YTaCu2Si4 (space group No. 99) was studied in PBE (remark: doubtful: it includes the strain energy of another functional's geometry), where its formation energy equals -0.4 eV/atom.